crystal, symmetry, functional, calculated electronic band gap [eV]
HfNiP, P63/mmc, DFT-r2SCAN, 0.0